First-principles data

When an O vacancy with added 2 H near the interface of amorphous HfO2 on amorphous In2O3 (0.6 Å into the amorphous In2O3 from interface 1) is calculated with HISS (remark: one site in one model; a metastable level in HSE06; the passivant doesn't stay bonded at the defect; the same calculation in HSE06 missed its lab check), the (+3/+2) charge transition level above the VBM of amorphous In2O3 is 1.77 eV.